DFT results

SrTiIr (space group P4/nmm), (100) surface, 6.4 Å film by SCAN+rVV10 => density of states within about 0.2 eV of the Fermi level 1.120 states/eV per atom
PtSeTe (space group C2/m) by mBEEF => density of states within about 0.2 eV of the Fermi level 0.349 states/eV per atom
La₃Bi₂S (space group P-3m1) by DFT (LDA) => density of states within about 0.2 eV of the Fermi level 0.408 states/eV per atom
RhPt5, (100) film, about 10 Å thick, with Pd for the outermost Pt by DFT-PBEsol => density of states within about 0.2 eV of the Fermi level 1.861 states/eV per atom
AgCd₂AlO₄ (space group I-42m) by DFT-PBEsol => density of states within about 0.2 eV of the Fermi level 0.206 states/eV per atom
Zr₂TiCu, (110) thin film, about 11 Å thick, with Mn for the outermost Cu by DFT-PBEsol (remark: doubtful) => density of states within about 0.2 eV of the Fermi level 1.249 states/eV per atom
VNi2Al (space group Fm-3m), (110) surface, 10.1 Å film by mBEEF => density of states within about 0.2 eV of the Fermi level 0.831 states/eV per atom
ZrRuNiIn (space group F-43m), (110)-oriented surface, 9.0 Å film by BEEF-vdW => density of states within about 0.2 eV of the Fermi level 0.630 states/eV per atom
Au₃InAl (space group P2₁/m), (100)-oriented surface, 10.8 Å film by DFT-r2SCAN (remark: doubtful: the cells may differ in a second way, such as a distortion that only some of them made, so their differences needn't come from the stated change) => density of states within about 0.2 eV of the Fermi level 0.267 states/eV per atom
Co2PtNi2 (space group C2/m), (001) surface, 8.1 Å film by HSEsol (remark: doubtful: the run may have ended in a false, metastable or unconverged electronic or spin state) => density of states within about 0.2 eV of the Fermi level 0.256 states/eV per atom, spin polarisation near the Fermi level -6.61 %, largest spin moment on one atom 2.516 μB
Ba2SrCa (space group P4mm) by r2SCAN+D3(BJ)-ATM+SOC => density of states within about 0.2 eV of the Fermi level 1.171 states/eV per atom, mean Fermi velocity 2.178 10⁵ m/s
V₃Cr (space group P4/mmm), (110)-oriented surface, 6.2 Å film by DFT-PBEsol => density of states within about 0.2 eV of the Fermi level 1.473 states/eV per atom